## orthorhombic CaLuNi [Cmcm, no. 63]
r2SCAN results
integrated solar absorptance A_sol of an optically flat surface: 38 %
localized surface plasmon resonance quality factor −ε1/ε2 at 633 nm: 0.48
R at 633 nm: 56 %
light transmittance τv of a layer of thickness 10 nm under daylight illumination: 37 %
variation of reflectance R with polarisation at 633 nm: 12 points
mean interband contribution to Im ε between 800 and 2500 nm: 37.2

## WReTe2 [Pm]
r²SCAN+rVV10 results
cell volume per atom: 27 Å3/atom

## orthorhombic BeRb₂Se₂ [Ibam, no. 72]
HSE06 results
calculated bandgap energy: 3.5 eV

## tetragonal Ge₂N₄Th [I4̄, no. 82]
r2SCAN results
cell volume per atom: 14 Å3/atom

## hexagonal CTi [P6₃/mmc, no. 194]
r2SCAN results
net spin moment: 0.0 μB/atom

## tetragonal Al₂BaLaO₆ [P4/mmm, no. 123]
r²SCAN, harmonic results
softest optical mode frequency at the Γ point (r2SCAN, negative for an unstable mode): 105 cm-1
highest zone-centre mode frequency from r²SCAN, neglecting LO–TO splitting: 624 cm-1
min. cell-doubling phonon freq. (r2SCAN, imaginary as negative): 77 cm-1
frequency of the most unstable phonon mode from r2SCAN (negative, or 0 if all modes are stable): 0 cm-1
maximum phonon frequency (r2SCAN): 718 cm-1
centre of gravity of the r²SCAN vibrational density of states: 334 cm-1

## hexagonal N₂SnTa [P6₃/mmc, no. 194]
r2SCAN results
cell volume per atom: 14 Å3/atom

## orthorhombic Br₄Cl₂Pd [Immm, no. 71]
r²SCAN+rVV10 results
main component Vzz of the bromine EFG tensor: 105.88 10²¹ V/m²
asymmetry parameter of the electric field gradient at the bromine site: 0.01
⁷⁹Br NQR frequency: 395.15 MHz
⁷⁹Br nuclear quadrupole coupling constant: 790.3 MHz

## SrLaAgBr6 [P-6]
DD-r²SCANH with spin-orbit coupling results
excess of the smallest direct bandgap over the fundamental bandgap at the DD-r2SCANH level: 0.00 eV

## tetragonal AuO₆Sr₂Ta [I4/m, no. 87]
r²SCAN, of the electrons alone, at long wavelengths results
refractive index: 2.290
birefringence magnitude: 0.387

## rhombohedral perovskite AlBiO₃
DD-r²SCANH with spin-orbit coupling results
excess of the smallest direct bandgap over the fundamental bandgap at the DD-r2SCANH level: 0.02 eV

## tetragonal LiPbSb₂ [P4/mmm, no. 123]
r²SCAN+rVV10 results
crystallographic density Dx: 7.31 g/cm³
energy above the lowest-energy combination of other phases: 95 meV atom⁻¹
cohesive energy Ec: 2.76 eV atom⁻¹
Fermi-level density of states: 0.39 per eV per atom

## rhombohedral Li₂MgNa₂P₂ [R3̄m, no. 166]
r²SCAN+rVV10 results
ΔEf: -0.6 eV atom⁻¹

## tetragonal GaGeTe₂Zr₂ [P4̄m2, no. 115]
r²SCAN+rVV10 results
cell volume per atom: 22 Å3/atom

## orthorhombic HLi₂O₄V [Pmn2₁, no. 31]
r2SCAN results
ΔEf: -2.2 eV atom⁻¹

## Rb2MgGeCl6 [R-3]
r²SCAN+rVV10 results
minimum optical phonon frequency at q = 0: -6 cm-1
highest zone-centre vibrational frequency including the LO shift: 320 cm-1

## orthorhombic ZrOF₂·3H₂O [Cmcm, no. 63]
derived from perturbation theory for the dielectric response (r²SCAN) results
maximum principal refractive index n_max: 1.79
largest principal Born effective charge of Zr: 7.67 e

## AgAlSeS [P3m1]
DD-r²SCANH with spin-orbit coupling results
calculated bandgap energy: 2.2 eV

## hexagonal Li₅N₂Na [P6/mmm, no. 191]
r2SCAN results
nuclear quadrupole resonance (NQR) frequency of lithium-7: 0.340 MHz
CQ(⁷Li): 0.679 MHz

## hexagonal B₄TiY [P6/mmm, no. 191]
r2SCAN results
room-temperature resistivity: 8 μΩ·cm

## tetragonal Ag₁₀CaP₂ [I4/mmm, no. 139]
r2SCAN results
net spin moment: 0.0 μB/atom

## cubic Ba₂H₆Os [Fm3̄m, no. 225]
the Bethe-Salpeter equation (on r²SCAN's bands) results
S1 exciton binding energy (BSE): 0.970 eV
exciton singlet–triplet splitting: 145.5 meV

## tetragonal Co₂Ge₂Sc [I4/mmm, no. 139]
r²SCAN, for the best-conducting or the mean polarisation results
remark: above a zero of ε1 at 1.06 eV that is too damped to count
Epl of the lowest plasmon mode (best-conducting or average polarization): 17.82 eV

## hexagonal GaMnNi
r2SCAN results
cell volume per atom: 13 Å3/atom

## monoclinic C₃In₂N₆ [C2/m, no. 12]
HSE06 results
calculated lowest direct bandgap: 3.68 eV

## cubic K2SiF6 [Fm-3m]
vdW-DF-cx results
net spin moment: 0.0 μB/atom

## monoclinic Ag₄S₆SeTe [Cm, no. 8]
r2SCAN results
ΔEf: 0.0 eV atom⁻¹

## rhombohedral BeSc₂Zn₃ [R3̄m, no. 166]
r2SCAN results
net spin moment: 0.0 μB/atom

## BP [R3m]
r2SCAN results
ΔEf: -0.5 eV atom⁻¹
measured: BP (cubic, F-43m): formation enthalpy -27.6 kcal/mol, or -0.598 eV/atom (298 K)

## rhombohedral La₄O₁₈Sr₂Ti₅ [R3̄, no. 148]
r2SCAN results
cell volume per atom: 12 Å3/atom

## monoclinic BF₂O₃P [Cc, no. 9]
r2SCAN results
ΔEf: -2.6 eV atom⁻¹

## rhombohedral CoMg₂MoO₆ [R3, no. 146]
a learned potential, Reuss's bound at 300 K, on a structure that the potential relaxed and DFT didn't results
KR (300 K, MLIP): 128.2 GPa